Calculated properties

Formula  System  Theory  Remark  Result
gas-phase formation of RhH₃F₃ and HF from RhH₂F₄ and H₂ by protonolysis  -  PW6B95-D3(BJ)//ωB97X-D3(BJ)  the same calculation in ωB97M-V missed its lab check on transition metals' reaction enthalpies; a species has a lower, rearranged form; a species is a high-lying quartet, not what would really form  reaction enthalpy at 298 K -137.2 kJ/mol
the gas-phase protolysis ReF6 + HCl → ReClF5 + HF  -  CCSD(T)//ωB97X-D3(BJ)  the same calculation in ωB97M-V missed its lab check on transition metals' reaction enthalpies; strong spin-orbit coupling is left out  reaction enthalpy at 298 K 2.0 kJ/mol
CrO₂Cl₂ + SiCl₂ → CrO₂(SiCl₃)Cl (insertion, gas phase)  -  PBE0-D3(BJ)//ωB97X-D3(BJ)  the same calculation in ωB97M-V missed its lab check on transition metals' reaction enthalpies; a species has a lower, rearranged form  reaction enthalpy at 298 K -192.5 kJ/mol
gas-phase ligand exchange between RuF₅ and AlI₃ to form RuF₄I and AlFI₂  -  PW6B95-D3(BJ)//ωB97X-D3(BJ)  not checked against measurements  reaction enthalpy at 298 K -154.8 kJ/mol
gas-phase formation of RuO(OH)₃F and HF from RuO(OH)₂F₂ and H₂O by protonolysis  -  PBE0-D3(BJ)//ωB97X-D3(BJ)  the same calculation in ωB97M-V missed its lab check on transition metals' reaction enthalpies  reaction enthalpy at 298 K -21.7 kJ/mol
gas-phase ligand exchange between ScH₂Cl and AlH₃ to form ScH₃ and AlH₂Cl  -  PBE0-D3(BJ)//ωB97X-D3(BJ)  not checked against measurements  reaction enthalpy at 298 K 69.8 kJ/mol
the gas-phase protolysis NiCl2 + CH3C(O)OH → Ni(CH3C(O)O)Cl + HCl  -  ωB97M-V//ωB97X-D3(BJ)  this method missed its lab check on transition metals' reaction enthalpies  reaction enthalpy at 298 K -7.0 kJ/mol; Gibbs energy of reaction at 100 °C and 1 bar -6.3 kJ/mol; Gibbs energy of reaction at 200 °C and 1 bar -6.0 kJ/mol; Gibbs energy of reaction at 300 °C and 1 bar -5.7 kJ/mol; Gibbs energy of reaction at 400 °C and 1 bar -5.5 kJ/mol
gas-phase formation of Mo(CH₃CH₂O)Cl₄ and HCl from MoCl₅ and CH₃CH₂OH by protonolysis  -  r²SCAN-D4//ωB97X-D3(BJ)  the same calculation in ωB97M-V missed its lab check on transition metals' reaction enthalpies  reaction enthalpy at 298 K -48.5 kJ/mol
gas-phase ligand substitution of Pt(CH₃)₂(CO)₂ with SiH₃N(CH₃)₂, giving Pt(N(CH₃)₂)(CH₃)(CO)₂ and releasing SiH₃CH₃  -  PBE0-D3(BJ)//ωB97X-D3(BJ)  not checked against measurements  reaction enthalpy at 298 K 49.7 kJ/mol
the gas-phase oxidative addition RhCp + HF → RhHCpF  -  r²SCAN-D4//ωB97X-D3(BJ)  the same calculation in ωB97M-V missed its lab check on transition metals' reaction enthalpies  reaction enthalpy at 298 K -157.6 kJ/mol
gas-phase ligand exchange NbCp(CO)4 + AlH3 → NbH(CO)4 + AlH2Cp  -  PBE0-D3(BJ)//ωB97X-D3(BJ)  not checked against measurements  reaction enthalpy at 298 K 219.2 kJ/mol
gas-phase ligand exchange between SiHCl₃ and In(CH₃)₃ to form SiHCl₂CH₃ and In(CH₃)₂Cl  -  ωB97M-V//ωB97X-D3(BJ)  not checked against measurements  reaction enthalpy at 298 K -82.7 kJ/mol; Gibbs energy of reaction at 100 °C and 1 bar -82.4 kJ/mol; Gibbs energy of reaction at 200 °C and 1 bar -82.6 kJ/mol; Gibbs energy of reaction at 300 °C and 1 bar -82.9 kJ/mol; Gibbs energy of reaction at 400 °C and 1 bar -83.1 kJ/mol
vapor-phase protolysis ZnCl₂ + (CH₃)₂NNH₂ -> Zn(CH₃N(CH₃)NH)Cl + HCl  -  r²SCAN-D4//ωB97X-D3(BJ)  -  reaction enthalpy at 298 K 96.6 kJ/mol
gas-phase ligand exchange between MoF₅ and SiH₂I₂ to form MoF₄I and SiH₂FI  -  CCSD(T)//ωB97X-D3(BJ)  not checked against measurements  reaction enthalpy at 298 K -73.9 kJ/mol
gas-phase oxidative-addition pathway from Mo(CH₂CHCHCH₂)₂ + HI to MoH(CH₂CHCHCH₂)₂I  -  PW6B95-D3(BJ)//ωB97X-D3(BJ)  the same calculation in ωB97M-V missed its lab check on transition metals' reaction enthalpies; a species has a lower, rearranged form  reaction enthalpy at 298 K -188.9 kJ/mol
gas-phase formation of MoH₃Cl and HCl from MoH₂Cl₂ and H₂ by protonolysis  -  ωB97M-V//ωB97X-D3(BJ)  this method missed its lab check on transition metals' reaction enthalpies  reaction enthalpy at 298 K 136.7 kJ/mol; Gibbs energy of reaction at 100 °C and 1 bar 130.6 kJ/mol; Gibbs energy of reaction at 200 °C and 1 bar 129.1 kJ/mol; Gibbs energy of reaction at 300 °C and 1 bar 127.7 kJ/mol; Gibbs energy of reaction at 400 °C and 1 bar 126.3 kJ/mol
gas-phase ligand exchange MoCp2Cl2 + SiH3N(CH3)2 → Mo(N(CH3)2)Cp2Cl + SiH3Cl  -  r²SCAN-D4//ωB97X-D3(BJ)  not checked against measurements  reaction enthalpy at 298 K 45.7 kJ/mol
gas-phase oxidative addition Cu(hfac) + N2H4 → Cu(hfac)(NH2)2  hfac: hexafluoroacetylacetonate  ωB97M-V//ωB97X-D3(BJ)  this method missed its lab check on transition metals' reaction enthalpies  reaction enthalpy at 298 K -5.7 kJ/mol; Gibbs energy of reaction at 100 °C and 1 bar 58.2 kJ/mol; Gibbs energy of reaction at 200 °C and 1 bar 75.3 kJ/mol; Gibbs energy of reaction at 300 °C and 1 bar 92.1 kJ/mol; Gibbs energy of reaction at 400 °C and 1 bar 108.6 kJ/mol
the gas-phase oxidative addition Ru(CH2CHCH2)2 + NH3 → RuH(CH2CHCH2)2(NH2)  -  ωB97M-V//ωB97X-D3(BJ)  this method missed its lab check on transition metals' reaction enthalpies  reaction enthalpy at 298 K -35.9 kJ/mol; Gibbs energy of reaction at 100 °C and 1 bar 23.5 kJ/mol; Gibbs energy of reaction at 200 °C and 1 bar 39.4 kJ/mol; Gibbs energy of reaction at 300 °C and 1 bar 55.1 kJ/mol; Gibbs energy of reaction at 400 °C and 1 bar 70.6 kJ/mol
RuOF₄ + SiCl₂ → RuO(SiCl₂F)F₃ (insertion, gas phase)  -  PBE0-D3(BJ)//ωB97X-D3(BJ)  the same calculation in ωB97M-V missed its lab check on transition metals' reaction enthalpies; a species has a lower, rearranged form  reaction enthalpy at 298 K -366.0 kJ/mol
gas-phase ligand exchange between TiF₄ and GeH₄ to form TiHF₃ and GeH₃F  -  PW6B95-D3(BJ)//ωB97X-D3(BJ)  not checked against measurements  reaction enthalpy at 298 K 140.7 kJ/mol
the gas-phase ligand exchange RhF6 + TiCl4 → RhClF5 + TiCl3F  -  PW6B95-D3(BJ)//ωB97X-D3(BJ)  not checked against measurements  reaction enthalpy at 298 K -68.2 kJ/mol
gas-phase oxidative addition CuCp + HI → CuHCpI  -  CCSD(T)//ωB97X-D3(BJ)  the same calculation in ωB97M-V missed its lab check on transition metals' reaction enthalpies; a large T1 diagnostic; a species has a lower, rearranged form; a species is a high-lying triplet, not what would really form  reaction enthalpy at 298 K 69.9 kJ/mol
gas-phase formation of GaF₃ and CH₄ from Ga(CH₃)F₂ and HF by protonolysis  -  r²SCAN-D4//ωB97X-D3(BJ)  -  reaction enthalpy at 298 K -61.1 kJ/mol